Computed values

According to MS-B86bl, MnNi2InN in P4/mmm has a density of states within about 0.2 eV of the Fermi energy of 0.473 states/eV per atom, a near-E_F spin polarization of -40.21 % and a largest atomic spin magnetic moment of 3.051 μB.
According to MGGAC, cubic Ti6IrBi in Pm-3 has a density of states within about 0.2 eV of the Fermi energy of 0.952 states/eV per atom.
At the DFT (PBEsol) level, hexagonal PuRhIn in P-62m (remark: not the ground state) shows a density of states within about 0.2 eV of the Fermi energy of 2.681 states/eV per atom, a near-E_F spin polarization of 76.34 % and a largest atomic spin magnetic moment of 4.843 μB.
According to WC, cubic HfFe5 in F-43m (-2% biaxial strain in the (001) plane) has a density of states within about 0.2 eV of the Fermi energy of 1.021 states/eV per atom, a near-E_F spin polarization of -26.47 % and a largest atomic spin magnetic moment of 2.696 μB.
At the HSE06+D3(BJ) level, rhombohedral TcF6 in R-3 shows a density of states within about 0.2 eV of the Fermi energy of 0.709 states/eV per atom.
According to rSCAN, monoclinic ordered W0.6Mo0.4N in Cm (-0.5% biaxial strain in the (001) plane) has a density of states within about 0.2 eV of the Fermi energy of 0.514 states/eV per atom.
At the HSE06 hybrid DFT level, orthorhombic Pd4LiAg2 in Immm shows a density of states within about 0.2 eV of the Fermi energy of 0.302 states/eV per atom.
At the DFT (PBEsol) level, orthorhombic Pd2Pt6In in Imm2 (+2.25% biaxial strain in the (100) plane) shows a density of states within about 0.2 eV of the Fermi energy of 1.013 states/eV per atom, a strain energy per atom of 8.573 meV atom⁻¹ and a mean biaxial stress (tension positive) of 3.726 GPa.
At the OFR2 level, Hf2InC MAX phase in P6_3/mmc shows a density of states within about 0.2 eV of the Fermi energy of 0.250 states/eV per atom.
According to BEEF-vdW, orthorhombic Cu2CdGeSe2Te2 in Fmm2 has a density of states within about 0.2 eV of the Fermi energy of 0.087 states/eV per atom.
According to r²SCAN-L, monoclinic FeHgO in C2/m (no spin) has a density of states within about 0.2 eV of the Fermi energy of 0.912 states/eV per atom.
According to r²SCAN-L, Sc2CoAl4Ge2 in I4/mmm has a density of states within about 0.2 eV of the Fermi energy of 0.258 states/eV per atom.
According to r2SCAN meta-GGA, orthorhombic NbV5 in Cmmm (-1% biaxial strain in the (001) plane) has a density of states within about 0.2 eV of the Fermi energy of 1.617 states/eV per atom, a strain energy per atom of 2.365 meV atom⁻¹ and a mean biaxial stress (tension positive) of -2.637 GPa.
At the r²SCAN+D3(BJ) level, MnNbS4 in P2/m shows a density of states within about 0.2 eV of the Fermi energy of 0.353 states/eV per atom, a near-E_F spin polarization of 38.85 % and a largest atomic spin magnetic moment of 3.524 μB.
At the r2SCAN meta-GGA level, cubic TaW2Ru in Fm-3m shows a density of states within about 0.2 eV of the Fermi energy of 0.769 states/eV per atom and an average electron speed at the Fermi level of 3.861 10⁵ m/s.
According to DFT-LDA, LaAg4In in Cmmm has a density of states within about 0.2 eV of the Fermi energy of 0.497 states/eV per atom.